Calculated properties

Within DFT-r2SCAN, NiS (P42/m) (slab: large) is found to have an energy of hydrogen adsorption with the regularized-restored SCAN (r²SCAN) functional of -0.30 eV.